compound; space group; theory; result
monoclinic Bi2AuPd8; C2/m, no. 12; r²SCAN; "Pd–Bi nearest-neighbor distance 2.72 Å; shortest Pd–Pd bond length 2.74 Å; Pd–Au nearest-neighbor distance 2.79 Å"
rhombohedral Sn2Mn3S2; R-3m, no. 166; r²SCAN; "Mn–S nearest-neighbor distance 2.30 Å; Mn–Sn nearest-neighbor distance 2.82 Å; Sn–S nearest-neighbor distance 2.94 Å"
monoclinic AcNd2Tl3Te6; C2/m, no. 12; r2SCAN+rVV10; "Nd–Te nearest-neighbor distance 3.18 Å; Ac–Te nearest-neighbor distance 3.30 Å; Tl–Te nearest-neighbor distance 3.40 Å"
cubic ZnCo2Ta; Fm-3m, no. 225; r²SCAN; "Co–Zn nearest-neighbor distance 2.56 Å; Ta–Co nearest-neighbor distance 2.56 Å"
rhombohedral Pd7SrBa12; R-3, no. 148; r²SCAN; "Ba–Pd nearest-neighbor distance 3.12 Å; Sr–Pd nearest-neighbor distance 3.26 Å"
monoclinic In3TbPm2Se6; C2/m, no. 12; r2SCAN+rVV10; "Tb–Se nearest-neighbor distance 2.88 Å; Pm–Se nearest-neighbor distance 2.93 Å; In–Se nearest-neighbor distance 3.24 Å"
orthorhombic SnSr2BaSe4; Imma, no. 74; r2SCAN+rVV10; "Sr–Se nearest-neighbor distance 3.09 Å; Sn–Se nearest-neighbor distance 3.12 Å; Ba–Se nearest-neighbor distance 3.21 Å"
tetragonal Ir2NiYB; P4/mmm, no. 123; r²SCAN; "Ni–B nearest-neighbor distance 2.03 Å; Ir–B nearest-neighbor distance 2.09 Å; Y–Ir nearest-neighbor distance 2.91 Å"
orthorhombic Au2AgY; Pmmn, no. 59; r²SCAN; "Ag–Au nearest-neighbor distance 2.90 Å; Y–Au nearest-neighbor distance 2.98 Å"
orthorhombic AgRb2Br2Cl2; Pmm2, no. 25; r2SCAN+rVV10; "Ag–Cl nearest-neighbor distance 2.46 Å; Ag–Br nearest-neighbor distance 2.56 Å; Rb–Cl nearest-neighbor distance 3.33 Å"
Sc3In2Se6; C2/m; r2SCAN+rVV10; "Sc–Se nearest-neighbor distance 2.68 Å; In–Se nearest-neighbor distance 3.00 Å"
Ti8CuBi2; C2/m; r²SCAN; "Ti–Cu nearest-neighbor distance 2.62 Å; shortest Ti–Ti bond length 2.63 Å; Ti–Bi nearest-neighbor distance 2.87 Å"
Rb2Cr2O7; P21/c; r²SCAN; "Cr–O nearest-neighbor distance 1.60 Å; Rb–O nearest-neighbor distance 2.87 Å"
trigonal CrSrKBr6; P-31c, no. 163; r2SCAN+U+rVV10; "Cr–Br nearest-neighbor distance 2.53 Å; Sr–Br nearest-neighbor distance 3.03 Å; K–Br nearest-neighbor distance 3.22 Å"
NaPbCuF6; P312; r²SCAN; "Cu–F nearest-neighbor distance 1.90 Å; Na–F nearest-neighbor distance 2.24 Å; Pb–F nearest-neighbor distance 2.44 Å"
orthorhombic GaHg2KBr4; Fddd, no. 70; r2SCAN+rVV10; "Ga–Br nearest-neighbor distance 2.33 Å; K–Br nearest-neighbor distance 3.23 Å; shortest Hg–Hg bond length 3.89 Å"
orthorhombic Bi2CaTeO8; Cmmm, no. 65; r²SCAN; "Te–O nearest-neighbor distance 1.93 Å; Bi–O nearest-neighbor distance 2.15 Å; Ca–O nearest-neighbor distance 2.26 Å"
orthorhombic CoMgY; Cmcm, no. 63; r²SCAN; "shortest Co–Co bond length 2.23 Å; Y–Co nearest-neighbor distance 2.91 Å; Mg–Co nearest-neighbor distance 2.99 Å"
tetragonal Al3Ni12As; P4/mmm, no. 123; r²SCAN; "Ni–Al nearest-neighbor distance 2.48 Å; Ni–As nearest-neighbor distance 2.49 Å; shortest Ni–Ni bond length 2.49 Å"
orthorhombic CdCsHSe2; Cmme, no. 67; r2SCAN+rVV10; "H–Se nearest-neighbor distance 1.80 Å; Cd–Se nearest-neighbor distance 2.66 Å; Cs–Se nearest-neighbor distance 3.53 Å"
rhombohedral Nb6Ba7O21; R-3m, no. 166; r²SCAN; "Nb–O nearest-neighbor distance 1.85 Å; Ba–O nearest-neighbor distance 2.69 Å"
CuAu4Al3; I4/mmm; r²SCAN; "Au–Al nearest-neighbor distance 2.69 Å; Cu–Au nearest-neighbor distance 2.73 Å"
hexagonal In3PtRhTi3; P-6, no. 174; r²SCAN; "Ti–Rh nearest-neighbor distance 2.65 Å; Ti–Pt nearest-neighbor distance 2.73 Å; Rh–In nearest-neighbor distance 2.87 Å"
hexagonal Ni4CaBaGe2; P-6m2, no. 187; r²SCAN; "Ni–Ge nearest-neighbor distance 2.38 Å; Ca–Ni nearest-neighbor distance 2.79 Å; Ba–Ni nearest-neighbor distance 3.14 Å"
trigonal Fe25Si9; P-3, no. 147; r²SCAN; "Fe–Si nearest-neighbor distance 2.30 Å; shortest Fe–Fe bond length 2.42 Å"
orthorhombic ScLaSrO4; Cmc21, no. 36; r²SCAN; "Sc–O nearest-neighbor distance 2.05 Å; La–O nearest-neighbor distance 2.32 Å; Sr–O nearest-neighbor distance 2.38 Å"
cubic SnSbF6; Fm-3m, no. 225; r²SCAN; "Sn–F nearest-neighbor distance 2.15 Å; Sb–F nearest-neighbor distance 2.18 Å"
orthorhombic MoW2TaB4; Pmm2, no. 25; r²SCAN; "shortest B–B bond length 1.84 Å; Mo–B nearest-neighbor distance 2.33 Å; W–B nearest-neighbor distance 2.33 Å; Ta–B nearest-neighbor distance 2.35 Å"
tetragonal ZnCuRhTi; I-4m2, no. 119; r²SCAN; "Rh–Zn nearest-neighbor distance 2.65 Å; Ti–Cu nearest-neighbor distance 2.65 Å; Ti–Rh nearest-neighbor distance 2.65 Å"
monoclinic AuBiSrSe3; P21/m, no. 11; r2SCAN+rVV10; "Au–Se nearest-neighbor distance 2.59 Å; Bi–Se nearest-neighbor distance 2.74 Å; Sr–Se nearest-neighbor distance 3.11 Å"
orthorhombic AlTi4C2; Cmcm, no. 63; r²SCAN; "Ti–C nearest-neighbor distance 2.10 Å; Ti–Al nearest-neighbor distance 2.62 Å"
monoclinic CuKCsBr4; P21/m, no. 11; r2SCAN+rVV10; "Cu–Br nearest-neighbor distance 2.36 Å; K–Br nearest-neighbor distance 3.25 Å; Cs–Br nearest-neighbor distance 3.56 Å"